TPSSh predicts that ScAgS2 (P3m1) has a calculated E_gap of 2.3 eV.
DFT-HSE06 predicts that hexagonal magnesium boron nitride (at p = 12 GPa) has a calculated minimum direct band gap of 2.728 eV.
DFT-r2SCAN gives Ti5NbAl2C4 (P3m1) a heat of formation of -0.9 eV per atom.
PBEsol+SOC gives tetragonal V₃NbSc₄Si₄ (I4̄2m, tetragonal) (remark: doubtful: the run may have ended in a false, metastable or unconverged electronic or spin state) a max. atomic spin moment ms of 0.041 Bohr magnetons.